TPSSh run on CaSnO3 in R-3, -4.5% biaxial strain in the (0001) plane, other dimensions held finished: computed smallest direct gap = 5.274 eV